Computed values

Crystal; System; Functional; Remark; Formation energy at the most stable site (charge +2) [eV]
low-density amorphous InGaZnO4 (5.53 g/cm³) with an O vacancy; 168-atom sample no. 6, Fermi level at the conduction band minimum, against ½O2; HSE06 (relaxed in HSE06); "a learned potential made the glass; not checked against measurements; corrected for the glass's own relaxation"; 2.50